Computed values

amorphous La50Ta19Hf17Bi14 oxide
functional: r2SCAN+rVV10
remark: a learned potential made the glass; this method failed its lab check; its conductivities tend to be low
harmonic (Allen-Feldman) thermal conductivity at 100 K: 0.375 W/mK
harmonic (Allen-Feldman) thermal conductivity at 150 K: 0.498 W/mK
harmonic (Allen-Feldman) thermal conductivity at 200 K: 0.585 W/mK
harmonic (Allen-Feldman) thermal conductivity at 250 K: 0.645 W/mK
harmonic (Allen-Feldman) thermal conductivity at 400 K: 0.736 W/mK
harmonic (Allen-Feldman) thermal conductivity at 500 K: 0.763 W/mK

amorphous (TiO2)0.71(ZrO2)0.29
functional: r2SCAN+rVV10
remark: a learned potential made the glass; this method failed its lab check; its conductivities tend to be low
harmonic (Allen-Feldman) thermal conductivity at 600 K: 1.33 W/mK

amorphous Ga17Ge45Te12Se26
functional: r2SCAN+rVV10
remark: a learned potential made the glass; this method failed its lab check; its conductivities tend to be low
harmonic (Allen-Feldman) thermal conductivity at 600 K: 0.235 W/mK

amorphous Ge8Te27S65
functional: r2SCAN+rVV10
remark: a learned potential made the glass; this method failed its lab check; its conductivities tend to be low
harmonic (Allen-Feldman) thermal conductivity at 600 K: 0.141 W/mK

amorphous B70N30 (at.%, 2.633 g/cc)
functional: r2SCAN+rVV10
remark: a learned potential made the glass; this method failed its lab check; its conductivities tend to be low
harmonic (Allen-Feldman) thermal conductivity at 100 K: 0.452 W/mK
harmonic (Allen-Feldman) thermal conductivity at 150 K: 0.837 W/mK
harmonic (Allen-Feldman) thermal conductivity at 200 K: 1.21 W/mK
harmonic (Allen-Feldman) thermal conductivity at 250 K: 1.52 W/mK
harmonic (Allen-Feldman) thermal conductivity at 400 K: 2.13 W/mK
harmonic (Allen-Feldman) thermal conductivity at 500 K: 2.36 W/mK

amorphous (SnO2)0.817(In2O3)0.142(Al2O3)0.041
functional: r2SCAN+rVV10
remark: a learned potential made the glass; this method failed its lab check; its conductivities tend to be low
harmonic (Allen-Feldman) thermal conductivity at 600 K: 0.919 W/mK

amorphous In50Sn27Ga14Al9 oxide
functional: r2SCAN+rVV10
remark: a learned potential made the glass; this method failed its lab check; its conductivities tend to be low
harmonic (Allen-Feldman) thermal conductivity at 100 K: 0.435 W/mK
harmonic (Allen-Feldman) thermal conductivity at 150 K: 0.572 W/mK
harmonic (Allen-Feldman) thermal conductivity at 200 K: 0.666 W/mK
harmonic (Allen-Feldman) thermal conductivity at 250 K: 0.732 W/mK
harmonic (Allen-Feldman) thermal conductivity at 400 K: 0.835 W/mK
harmonic (Allen-Feldman) thermal conductivity at 500 K: 0.865 W/mK

amorphous (Ga2O3)0.282(In2O3)0.244(SnO2)0.473
functional: r2SCAN+rVV10
remark: a learned potential made the glass; this method failed its lab check; its conductivities tend to be low
harmonic (Allen-Feldman) thermal conductivity at 600 K: 0.907 W/mK

amorphous Sb58Te42
functional: r2SCAN+rVV10
remark: a learned potential made the glass; this method failed its lab check; its conductivities tend to be low
harmonic (Allen-Feldman) thermal conductivity at 100 K: 0.157 W/mK
harmonic (Allen-Feldman) thermal conductivity at 150 K: 0.164 W/mK
harmonic (Allen-Feldman) thermal conductivity at 200 K: 0.166 W/mK
harmonic (Allen-Feldman) thermal conductivity at 250 K: 0.167 W/mK
harmonic (Allen-Feldman) thermal conductivity at 400 K: 0.169 W/mK
harmonic (Allen-Feldman) thermal conductivity at 500 K: 0.169 W/mK

amorphous (SnO2)0.71(SiO2)0.29
functional: r2SCAN+rVV10
remark: a learned potential made the glass; this method failed its lab check; its conductivities tend to be low
harmonic (Allen-Feldman) thermal conductivity at 100 K: 0.364 W/mK
harmonic (Allen-Feldman) thermal conductivity at 150 K: 0.475 W/mK
harmonic (Allen-Feldman) thermal conductivity at 200 K: 0.549 W/mK
harmonic (Allen-Feldman) thermal conductivity at 250 K: 0.600 W/mK
harmonic (Allen-Feldman) thermal conductivity at 400 K: 0.683 W/mK
harmonic (Allen-Feldman) thermal conductivity at 500 K: 0.709 W/mK

amorphous La65Al35 oxide
functional: r2SCAN+rVV10
remark: a learned potential made the glass; this method failed its lab check; its conductivities tend to be low
harmonic (Allen-Feldman) thermal conductivity at 100 K: 0.398 W/mK
harmonic (Allen-Feldman) thermal conductivity at 150 K: 0.537 W/mK
harmonic (Allen-Feldman) thermal conductivity at 200 K: 0.630 W/mK
harmonic (Allen-Feldman) thermal conductivity at 250 K: 0.692 W/mK
harmonic (Allen-Feldman) thermal conductivity at 400 K: 0.785 W/mK
harmonic (Allen-Feldman) thermal conductivity at 500 K: 0.813 W/mK

amorphous (SiO2)0.77(CaO)0.23
functional: r2SCAN+rVV10
remark: a learned potential made the glass; this method failed its lab check; its conductivities tend to be low
harmonic (Allen-Feldman) thermal conductivity at 600 K: 1.02 W/mK

amorphous Ge28Te45S17Se10
functional: r2SCAN+rVV10
remark: a learned potential made the glass; this method failed its lab check; its conductivities tend to be low
harmonic (Allen-Feldman) thermal conductivity at 100 K: 0.118 W/mK
harmonic (Allen-Feldman) thermal conductivity at 150 K: 0.124 W/mK
harmonic (Allen-Feldman) thermal conductivity at 200 K: 0.126 W/mK
harmonic (Allen-Feldman) thermal conductivity at 250 K: 0.127 W/mK
harmonic (Allen-Feldman) thermal conductivity at 400 K: 0.128 W/mK
harmonic (Allen-Feldman) thermal conductivity at 500 K: 0.129 W/mK

amorphous Hf16.67Ti16.67O66.67 (at.%)
functional: r2SCAN+rVV10
remark: a learned potential made the glass; this method failed its lab check; its conductivities tend to be low
harmonic (Allen-Feldman) thermal conductivity at 600 K: 1.09 W/mK

amorphous (Al2O3)0.37(SiO2)0.63
functional: r2SCAN+rVV10
remark: a learned potential made the glass; this method failed its lab check; its conductivities tend to be low
harmonic (Allen-Feldman) thermal conductivity at 600 K: 1.29 W/mK

amorphous Ge22Sb10Te29Se39
functional: r2SCAN+rVV10
remark: a learned potential made the glass; this method failed its lab check; its conductivities tend to be low
harmonic (Allen-Feldman) thermal conductivity at 100 K: 0.122 W/mK
harmonic (Allen-Feldman) thermal conductivity at 150 K: 0.128 W/mK
harmonic (Allen-Feldman) thermal conductivity at 200 K: 0.130 W/mK
harmonic (Allen-Feldman) thermal conductivity at 250 K: 0.131 W/mK
harmonic (Allen-Feldman) thermal conductivity at 400 K: 0.133 W/mK
harmonic (Allen-Feldman) thermal conductivity at 500 K: 0.133 W/mK

amorphous (TiO2)0.458(ZrO2)0.337(Y2O3)0.127(Lu2O3)0.078
functional: r2SCAN+rVV10
remark: a learned potential made the glass; this method failed its lab check; its conductivities tend to be low
harmonic (Allen-Feldman) thermal conductivity at 600 K: 1.14 W/mK

amorphous Si0.68Al0.18Ca0.14O1.18N0.393
functional: r2SCAN+rVV10
remark: a learned potential made the glass; this method failed its lab check; its conductivities tend to be low
harmonic (Allen-Feldman) thermal conductivity at 600 K: 1.27 W/mK

amorphous Si17B74O9 (2.063 g/cc)
functional: r2SCAN+rVV10
remark: a learned potential made the glass; this method failed its lab check; its conductivities tend to be low
harmonic (Allen-Feldman) thermal conductivity at 100 K: 0.377 W/mK
harmonic (Allen-Feldman) thermal conductivity at 150 K: 0.570 W/mK
harmonic (Allen-Feldman) thermal conductivity at 200 K: 0.713 W/mK
harmonic (Allen-Feldman) thermal conductivity at 250 K: 0.814 W/mK
harmonic (Allen-Feldman) thermal conductivity at 400 K: 0.980 W/mK
harmonic (Allen-Feldman) thermal conductivity at 500 K: 1.03 W/mK

amorphous Sb13Te49S38
functional: r2SCAN+rVV10
remark: a learned potential made the glass; this method failed its lab check; its conductivities tend to be low
harmonic (Allen-Feldman) thermal conductivity at 100 K: 0.136 W/mK
harmonic (Allen-Feldman) thermal conductivity at 150 K: 0.142 W/mK
harmonic (Allen-Feldman) thermal conductivity at 200 K: 0.145 W/mK
harmonic (Allen-Feldman) thermal conductivity at 250 K: 0.146 W/mK
harmonic (Allen-Feldman) thermal conductivity at 400 K: 0.148 W/mK
harmonic (Allen-Feldman) thermal conductivity at 500 K: 0.148 W/mK

amorphous (SnO2)0.59(In2O3)0.205(MgO)0.205
functional: r2SCAN+rVV10
remark: a learned potential made the glass; this method failed its lab check; its conductivities tend to be low
harmonic (Allen-Feldman) thermal conductivity at 100 K: 0.415 W/mK
harmonic (Allen-Feldman) thermal conductivity at 150 K: 0.558 W/mK
harmonic (Allen-Feldman) thermal conductivity at 200 K: 0.659 W/mK
harmonic (Allen-Feldman) thermal conductivity at 250 K: 0.730 W/mK
harmonic (Allen-Feldman) thermal conductivity at 400 K: 0.840 W/mK
harmonic (Allen-Feldman) thermal conductivity at 500 K: 0.873 W/mK

amorphous (SiO2)0.765(Y2O3)0.235
functional: r2SCAN+rVV10
remark: a learned potential made the glass; this method failed its lab check; its conductivities tend to be low
harmonic (Allen-Feldman) thermal conductivity at 100 K: 0.403 W/mK
harmonic (Allen-Feldman) thermal conductivity at 150 K: 0.537 W/mK
harmonic (Allen-Feldman) thermal conductivity at 200 K: 0.626 W/mK
harmonic (Allen-Feldman) thermal conductivity at 250 K: 0.689 W/mK
harmonic (Allen-Feldman) thermal conductivity at 400 K: 0.800 W/mK
harmonic (Allen-Feldman) thermal conductivity at 500 K: 0.840 W/mK

amorphous Ge29As21Te42Se8
functional: r2SCAN+rVV10
remark: a learned potential made the glass; this method failed its lab check; its conductivities tend to be low
harmonic (Allen-Feldman) thermal conductivity at 100 K: 0.126 W/mK
harmonic (Allen-Feldman) thermal conductivity at 150 K: 0.132 W/mK
harmonic (Allen-Feldman) thermal conductivity at 200 K: 0.134 W/mK
harmonic (Allen-Feldman) thermal conductivity at 250 K: 0.135 W/mK
harmonic (Allen-Feldman) thermal conductivity at 400 K: 0.137 W/mK
harmonic (Allen-Feldman) thermal conductivity at 500 K: 0.137 W/mK

amorphous Si72N5H23 (at.%, 2.195 g/cc)
functional: r2SCAN+rVV10
remark: a learned potential made the glass; this method failed its lab check; its conductivities tend to be low
harmonic (Allen-Feldman) thermal conductivity at 600 K: 0.641 W/mK

amorphous Si38Se62
functional: r2SCAN+rVV10
remark: a learned potential made the glass; this method failed its lab check; its conductivities tend to be low
harmonic (Allen-Feldman) thermal conductivity at 600 K: 0.183 W/mK

amorphous Al60Hf28Si12 oxynitride with 44% N
functional: r2SCAN+rVV10
remark: a learned potential made the glass; this method failed its lab check; its conductivities tend to be low
harmonic (Allen-Feldman) thermal conductivity at 600 K: 1.17 W/mK

amorphous Sb5Te8Se87
functional: r2SCAN+rVV10
remark: a learned potential made the glass; this method failed its lab check; its conductivities tend to be low
harmonic (Allen-Feldman) thermal conductivity at 100 K: 0.125 W/mK
harmonic (Allen-Feldman) thermal conductivity at 150 K: 0.129 W/mK
harmonic (Allen-Feldman) thermal conductivity at 200 K: 0.131 W/mK
harmonic (Allen-Feldman) thermal conductivity at 250 K: 0.132 W/mK
harmonic (Allen-Feldman) thermal conductivity at 400 K: 0.133 W/mK
harmonic (Allen-Feldman) thermal conductivity at 500 K: 0.134 W/mK

amorphous Si48N23H29 (at.%, 2.464 g/cc)
functional: r2SCAN+rVV10
remark: a learned potential made the glass; this method failed its lab check; its conductivities tend to be low
harmonic (Allen-Feldman) thermal conductivity at 600 K: 0.897 W/mK

amorphous Sb42Se58
functional: r2SCAN+rVV10
remark: a learned potential made the glass; this method failed its lab check; its conductivities tend to be low
harmonic (Allen-Feldman) thermal conductivity at 100 K: 0.160 W/mK
harmonic (Allen-Feldman) thermal conductivity at 150 K: 0.171 W/mK
harmonic (Allen-Feldman) thermal conductivity at 200 K: 0.176 W/mK
harmonic (Allen-Feldman) thermal conductivity at 250 K: 0.178 W/mK
harmonic (Allen-Feldman) thermal conductivity at 400 K: 0.181 W/mK
harmonic (Allen-Feldman) thermal conductivity at 500 K: 0.182 W/mK

amorphous Si67N10H23 (at.%, 2.330 g/cc)
functional: r2SCAN+rVV10
remark: a learned potential made the glass; this method failed its lab check; its conductivities tend to be low
harmonic (Allen-Feldman) thermal conductivity at 100 K: 0.373 W/mK
harmonic (Allen-Feldman) thermal conductivity at 150 K: 0.490 W/mK
harmonic (Allen-Feldman) thermal conductivity at 200 K: 0.562 W/mK
harmonic (Allen-Feldman) thermal conductivity at 250 K: 0.607 W/mK
harmonic (Allen-Feldman) thermal conductivity at 400 K: 0.670 W/mK
harmonic (Allen-Feldman) thermal conductivity at 500 K: 0.688 W/mK

amorphous (Ta2O5)0.399(TiO2)0.601
functional: r2SCAN+rVV10
remark: a learned potential made the glass; this method failed its lab check; its conductivities tend to be low
harmonic (Allen-Feldman) thermal conductivity at 100 K: 0.388 W/mK
harmonic (Allen-Feldman) thermal conductivity at 150 K: 0.542 W/mK
harmonic (Allen-Feldman) thermal conductivity at 200 K: 0.655 W/mK
harmonic (Allen-Feldman) thermal conductivity at 250 K: 0.738 W/mK
harmonic (Allen-Feldman) thermal conductivity at 400 K: 0.881 W/mK
harmonic (Allen-Feldman) thermal conductivity at 500 K: 0.928 W/mK

amorphous As5Te58Se37
functional: r2SCAN+rVV10
remark: a learned potential made the glass; this method failed its lab check; its conductivities tend to be low
harmonic (Allen-Feldman) thermal conductivity at 600 K: 0.142 W/mK